Simulation summary

CaMgAu₂ (P4/mmm), (110) surface, 4.8 Å film / HISS+SOC (remark: doubtful) / work function 3.09 eV
Ti₃Ru₄Al (I4/mmm), (100) surface, 10.7 Å film / HSE06 hybrid DFT / work function 4.49 eV
Co₃Pt₂Al (P4/mmm), (110) surface, 7.6 Å film / DFT (PBEsol) / work function 5.06 eV
Zr₂NbAg, (110) thin film, about 7 Å thick / HSE12s / work function 4.14 eV
ZrTe, (110) film, about 10 Å thick, with Se for the outermost Te / HISS / work function 3.55 eV
RuRh2Pt (I-4m2), (100) surface, 7.6 Å film / HSE03 / work function 5.29 eV
Cr3N2, (0001) film, about 7 Å thick, with P for the outermost N / TM / work function 5.40 eV
YTi₂Co₂ (I4/mmm), (100) surface, 16.4 Å film / r2SCAN meta-GGA / work function 3.74 eV
Ca2Sc2Sb2P (I4/mmm), (100) surface, 4.8 Å film / DFT (PBEsol) / work function 3.00 eV
platinum dialuminide, (311) thin film, about 7 Å thick / r2SCAN meta-GGA / work function 4.53 eV
Ir3PtGa4 (P4/mmm), (110) surface, 10.3 Å film / DFT (PBEsol) / work function 5.05 eV
TiSbSe4 (C2/m), sheet, 3 layers / HSE06+D3(BJ) (remark: doubtful) / work function 5.65 eV
Ti₃AuAl₂ (Cmmm), (100) surface, 3.9 Å film / HSE06 hybrid DFT / work function 3.84 eV
Au₂SnBi (P-6m2), (11-20) surface, 4.5 Å film / BLYP / work function 3.75 eV
ReGa₃ (P4₂/mnm), (100) surface, 9.7 Å film / BEEF-vdW / work function 4.49 eV
Nb₂Ru (P-3m1), (10-10) surface, 7.8 Å film / DFT-LDA / work function 4.25 eV